DFT (r2SCAN) gives orthorhombic Ta4NiP2 (space group Cmcm) a net magnetization of 0.00 μB/atom.